rhombohedral perovskite lanthanum aluminium oxide, Ca at the La position, energetically preferred configuration in each charge state by r2SCAN (remark: rough, as the host's stress is far from linear; not checked against measurements) → min eig(Pij), elastic dipole tensor, q = -1, EF − E_VBM = 0 (positive for expansion) -2.9 eV, middle eigenvalue of the elastic dipole tensor, charge state -1, EF at the valence band maximum (positive for lattice expansion) -2.9 eV, largest principal value of the elastic dipole tensor in charge state -1 with the Fermi level at the VBM (positive for lattice expansion) -2.4 eV
α-Al2O3 in R-3c, interstitial Pt, in the lowest form on its migration path by r2SCAN (remark: depends on the cell's size; a rival form or path lies close; not checked against measurements) → lowest principal value of the force dipole tensor at defect charge q = 0 (positive when it dilates the crystal) 34.0 eV, median of the three elastic dipole tensor eigenvalues for the defect with charge 0 (positive when the crystal tends to expand) 37.0 eV, P1 in the 0 charge state (elastic dipole principal values ordered P1 ≥ P2 ≥ P3, positive for dilatation of the crystal) 49.2 eV